At the DFT-PBEsol level, Mn migration by the interstitial mechanism in diamond-cubic Ge [Fd-3m] (path: the lowest for long-range travel, charge +2) (remark: the same calculation in r2SCAN missed its lab check) shows a ΔP_min, lowest principal value of the transition-state elastic dipole tensor less the orientational average of the ground-state one (P > 0 for expansion) of 1.8 eV, an intermediate principal component of the activation elastic dipole, saddle point minus orientation-averaged ground state (positive if it expands the crystal) of 1.8 eV and a max. principal value of the migration dipole tensor, transition state minus orientational average of the ground state (> 0 for expansion) of 3.3 eV.

According to DFT-r2SCAN, diffusion of interstitial sodium in B4 ZnO (path: the lowest for long-range travel within one plane, charge +1) (remark: a rival form or path lies close; not checked against measurements) has a ΔP_min, lowest principal value of the transition-state elastic dipole tensor less the orientational average of the ground-state one (P > 0 for expansion) of 1.5 eV, an intermediate principal component of the activation elastic dipole, saddle point minus orientation-averaged ground state (positive if it expands the crystal) of 1.7 eV and a max. principal value of the migration dipole tensor, transition state minus orientational average of the ground state (> 0 for expansion) of 10.9 eV.

At the DFT-r2SCAN level, Mn migration by the interstitial mechanism in anatase TiO2 [I41/amd] (path: the lowest for long-range travel, charge +3) (remark: the supercell may bias an open shell's anisotropy; not checked against measurements) shows a ΔP_min, lowest principal value of the transition-state elastic dipole tensor less the orientational average of the ground-state one (P > 0 for expansion) of -6.3 eV, an intermediate principal component of the activation elastic dipole, saddle point minus orientation-averaged ground state (positive if it expands the crystal) of 3.1 eV and a max. principal value of the migration dipole tensor, transition state minus orientational average of the ground state (> 0 for expansion) of 5.5 eV.

At the DFT-PBEsol level, Au migration by the vacancy mechanism in Au [Fm-3m] (path: a nearest-neighbour hop) (remark: this method missed its lab check) shows a ΔP_min, lowest principal value of the transition-state elastic dipole tensor less the orientational average of the ground-state one (P > 0 for expansion) of 0.8 eV, an intermediate principal component of the activation elastic dipole, saddle point minus orientation-averaged ground state (positive if it expands the crystal) of 1.8 eV and a max. principal value of the migration dipole tensor, transition state minus orientational average of the ground state (> 0 for expansion) of 6.4 eV.

At the DFT-HSE06 level, vacancy-mediated aluminum diffusion on the gallium sublattice in beta-Ga2O3 (path: the lowest for long-range travel along one line, charge -3) (remark: depends on the cell's size; a rival form or path lies close; not checked against measurements) shows a ΔP_min, lowest principal value of the transition-state elastic dipole tensor less the orientational average of the ground-state one (P > 0 for expansion) of -0.7 eV, an intermediate principal component of the activation elastic dipole, saddle point minus orientation-averaged ground state (positive if it expands the crystal) of 11.7 eV and a max. principal value of the migration dipole tensor, transition state minus orientational average of the ground state (> 0 for expansion) of 15.0 eV.

At the DFT-HSE06 level, diffusion of interstitial arsenic in wurtzite BeO (path: the lowest for long-range travel, charge -1) (remark: a rival form or path lies close; not checked against measurements) shows a ΔP_min, lowest principal value of the transition-state elastic dipole tensor less the orientational average of the ground-state one (P > 0 for expansion) of -11.0 eV, an intermediate principal component of the activation elastic dipole, saddle point minus orientation-averaged ground state (positive if it expands the crystal) of 0.4 eV and a max. principal value of the migration dipole tensor, transition state minus orientational average of the ground state (> 0 for expansion) of 15.2 eV.

At the DFT-r2SCAN level, diffusion of interstitial sulfur in bixbyite In2O3 [Ia-3] (path: the lowest for long-range travel, charge +2) (remark: a rival form or path lies close; not checked against measurements) shows a ΔP_min, lowest principal value of the transition-state elastic dipole tensor less the orientational average of the ground-state one (P > 0 for expansion) of -7.3 eV, an intermediate principal component of the activation elastic dipole, saddle point minus orientation-averaged ground state (positive if it expands the crystal) of -5.8 eV and a max. principal value of the migration dipole tensor, transition state minus orientational average of the ground state (> 0 for expansion) of 11.7 eV.

At the DFT-PBEsol level, vacancy-mediated silver diffusion on the titanium sublattice in rock-salt TiN [Fm-3m] (path: the lowest for long-range travel) (remark: a rival form or path lies close; not checked against measurements) shows a ΔP_min, lowest principal value of the transition-state elastic dipole tensor less the orientational average of the ground-state one (P > 0 for expansion) of 1.4 eV, an intermediate principal component of the activation elastic dipole, saddle point minus orientation-averaged ground state (positive if it expands the crystal) of 8.2 eV and a max. principal value of the migration dipole tensor, transition state minus orientational average of the ground state (> 0 for expansion) of 21.1 eV.

At the DFT-r2SCAN level, diffusion of interstitial hafnium in hexagonal La2O3 [P-3m1] (path: the lowest for long-range travel within one plane, charge +4) (remark: not checked against measurements) shows a ΔP_min, lowest principal value of the transition-state elastic dipole tensor less the orientational average of the ground-state one (P > 0 for expansion) of -0.8 eV, an intermediate principal component of the activation elastic dipole, saddle point minus orientation-averaged ground state (positive if it expands the crystal) of 6.6 eV and a max. principal value of the migration dipole tensor, transition state minus orientational average of the ground state (> 0 for expansion) of 8.1 eV.

According to DFT-HSE06, diffusion of interstitial nitrogen in HfZrO4 [Pc] (an ordered alloy, path: the lowest for long-range travel along one line, charge +3) (remark: a rival form or path lies close; not checked against measurements) has a ΔP_min, lowest principal value of the transition-state elastic dipole tensor less the orientational average of the ground-state one (P > 0 for expansion) of -12.5 eV, an intermediate principal component of the activation elastic dipole, saddle point minus orientation-averaged ground state (positive if it expands the crystal) of 2.4 eV and a max. principal value of the migration dipole tensor, transition state minus orientational average of the ground state (> 0 for expansion) of 12.1 eV.

According to DFT-r2SCAN, As migration by the interstitial mechanism in HfO2 [Pca21] (path: the lowest for long-range travel along one line, charge -1) (remark: a rival form or path lies close; not checked against measurements) has a ΔP_min, lowest principal value of the transition-state elastic dipole tensor less the orientational average of the ground-state one (P > 0 for expansion) of -18.4 eV, an intermediate principal component of the activation elastic dipole, saddle point minus orientation-averaged ground state (positive if it expands the crystal) of -4.6 eV and a max. principal value of the migration dipole tensor, transition state minus orientational average of the ground state (> 0 for expansion) of 8.0 eV.

According to DFT-HSE06, diffusion of interstitial copper in cubic diamond (C) (path: the lowest for long-range travel, charge 0) (remark: a rival form or path lies close; the same calculation in r2SCAN missed its lab check) has a ΔP_min, lowest principal value of the transition-state elastic dipole tensor less the orientational average of the ground-state one (P > 0 for expansion) of -21.7 eV, an intermediate principal component of the activation elastic dipole, saddle point minus orientation-averaged ground state (positive if it expands the crystal) of -13.2 eV and a max. principal value of the migration dipole tensor, transition state minus orientational average of the ground state (> 0 for expansion) of 26.1 eV.

At the DFT-r2SCAN level, C migration by the vacancy mechanism in wurtzite AlN [P63mc] (path: the lowest for long-range travel within one plane, on N's site, paired with a vacancy of N, charge 0) (remark: a rival form or path lies close; not checked against measurements) shows a ΔP_min, lowest principal value of the transition-state elastic dipole tensor less the orientational average of the ground-state one (P > 0 for expansion) of -0.8 eV, an intermediate principal component of the activation elastic dipole, saddle point minus orientation-averaged ground state (positive if it expands the crystal) of 1.6 eV and a max. principal value of the migration dipole tensor, transition state minus orientational average of the ground state (> 0 for expansion) of 18.0 eV.

According to DFT-PBEsol, vacancy-mediated indium diffusion on the silicon sublattice in diamond cubic Si [Fd-3m] (path: the lowest for long-range travel, charge 0) (remark: the same calculation in r2SCAN missed its lab check) has a ΔP_min, lowest principal value of the transition-state elastic dipole tensor less the orientational average of the ground-state one (P > 0 for expansion) of -8.0 eV, an intermediate principal component of the activation elastic dipole, saddle point minus orientation-averaged ground state (positive if it expands the crystal) of -0.9 eV and a max. principal value of the migration dipole tensor, transition state minus orientational average of the ground state (> 0 for expansion) of 7.1 eV.

At the RPBE level, vacancy-mediated titanium diffusion on the iridium sublattice in fcc Ir (path: the lowest for long-range travel) (remark: a rival form or path lies close; the same calculation in PBEsol missed its lab check) shows a ΔP_min, lowest principal value of the transition-state elastic dipole tensor less the orientational average of the ground-state one (P > 0 for expansion) of -1.9 eV, an intermediate principal component of the activation elastic dipole, saddle point minus orientation-averaged ground state (positive if it expands the crystal) of 5.7 eV and a max. principal value of the migration dipole tensor, transition state minus orientational average of the ground state (> 0 for expansion) of 18.6 eV.

At the DFT-PBEsol level, vacancy-mediated germanium diffusion on the cobalt sublattice in alpha-Co (path: the lowest for long-range travel) (remark: a rival form or path lies close; the same calculation in RPBE missed its lab check) shows a ΔP_min, lowest principal value of the transition-state elastic dipole tensor less the orientational average of the ground-state one (P > 0 for expansion) of -2.3 eV, an intermediate principal component of the activation elastic dipole, saddle point minus orientation-averaged ground state (positive if it expands the crystal) of 2.5 eV and a max. principal value of the migration dipole tensor, transition state minus orientational average of the ground state (> 0 for expansion) of 6.9 eV.

At the DFT-HSE06 level, vacancy-mediated scandium diffusion on the aluminum sublattice in alpha-Al2O3 (path: the lowest for long-range travel, charge -3) (remark: a rival form or path lies close; not checked against measurements) shows a ΔP_min, lowest principal value of the transition-state elastic dipole tensor less the orientational average of the ground-state one (P > 0 for expansion) of -0.4 eV, an intermediate principal component of the activation elastic dipole, saddle point minus orientation-averaged ground state (positive if it expands the crystal) of 9.3 eV and a max. principal value of the migration dipole tensor, transition state minus orientational average of the ground state (> 0 for expansion) of 14.5 eV.

According to DFT-PBEsol, vacancy-mediated ruthenium diffusion on the nickel sublattice in fcc Ni (path: the lowest for long-range travel) (remark: a rival form or path lies close; the same calculation in RPBE missed its lab check) has a ΔP_min, lowest principal value of the transition-state elastic dipole tensor less the orientational average of the ground-state one (P > 0 for expansion) of -4.9 eV, an intermediate principal component of the activation elastic dipole, saddle point minus orientation-averaged ground state (positive if it expands the crystal) of 0.7 eV and a max. principal value of the migration dipole tensor, transition state minus orientational average of the ground state (> 0 for expansion) of 7.2 eV.

At the DFT-r2SCAN level, vacancy-mediated nickel diffusion on the titanium sublattice in C54-TiSi2 (path: the lowest for long-range travel along one line) (remark: not checked against measurements) shows a ΔP_min, lowest principal value of the transition-state elastic dipole tensor less the orientational average of the ground-state one (P > 0 for expansion) of 2.7 eV, an intermediate principal component of the activation elastic dipole, saddle point minus orientation-averaged ground state (positive if it expands the crystal) of 9.4 eV and a max. principal value of the migration dipole tensor, transition state minus orientational average of the ground state (> 0 for expansion) of 17.1 eV.

At the DFT-HSE06 level, H migration by the interstitial mechanism in monoclinic ZrO2 [P21/c] (path: the lowest for long-range travel within one plane, charge -1) (remark: not checked against measurements) shows a ΔP_min, lowest principal value of the transition-state elastic dipole tensor less the orientational average of the ground-state one (P > 0 for expansion) of -3.0 eV, an intermediate principal component of the activation elastic dipole, saddle point minus orientation-averaged ground state (positive if it expands the crystal) of 0.3 eV and a max. principal value of the migration dipole tensor, transition state minus orientational average of the ground state (> 0 for expansion) of 7.0 eV.

At the RPBE level, vacancy-mediated magnesium diffusion on the tungsten sublattice in bcc W (path: the lowest for long-range travel) (remark: the same calculation in PBEsol missed its lab check) shows a ΔP_min, lowest principal value of the transition-state elastic dipole tensor less the orientational average of the ground-state one (P > 0 for expansion) of -3.6 eV, an intermediate principal component of the activation elastic dipole, saddle point minus orientation-averaged ground state (positive if it expands the crystal) of 2.6 eV and a max. principal value of the migration dipole tensor, transition state minus orientational average of the ground state (> 0 for expansion) of 5.6 eV.

According to DFT-PBEsol, vacancy-mediated silver diffusion on the nickel sublattice in MnP-type NiSi [Pnma] (path: the lowest for long-range travel) (remark: a rival form or path lies close; not checked against measurements) has a ΔP_min, lowest principal value of the transition-state elastic dipole tensor less the orientational average of the ground-state one (P > 0 for expansion) of 3.3 eV, an intermediate principal component of the activation elastic dipole, saddle point minus orientation-averaged ground state (positive if it expands the crystal) of 5.8 eV and a max. principal value of the migration dipole tensor, transition state minus orientational average of the ground state (> 0 for expansion) of 8.0 eV.

At the DFT-r2SCAN level, O migration by the interstitial mechanism in 3C-SiC [F-43m] (path: the lowest for long-range travel, charge 0) (remark: depends on the cell's size; not checked against measurements) shows a ΔP_min, lowest principal value of the transition-state elastic dipole tensor less the orientational average of the ground-state one (P > 0 for expansion) of -10.3 eV, an intermediate principal component of the activation elastic dipole, saddle point minus orientation-averaged ground state (positive if it expands the crystal) of 4.1 eV and a max. principal value of the migration dipole tensor, transition state minus orientational average of the ground state (> 0 for expansion) of 8.9 eV.

According to DFT-HSE06, diffusion of interstitial titanium in wurtzite GaN (path: the lowest for long-range travel within one plane, charge +2) (remark: a change of spin could lower the barrier; the supercell may bias an open shell's anisotropy; not checked against measurements) has a ΔP_min, lowest principal value of the transition-state elastic dipole tensor less the orientational average of the ground-state one (P > 0 for expansion) of 0.0 eV, an intermediate principal component of the activation elastic dipole, saddle point minus orientation-averaged ground state (positive if it expands the crystal) of 8.4 eV and a max. principal value of the migration dipole tensor, transition state minus orientational average of the ground state (> 0 for expansion) of 16.9 eV.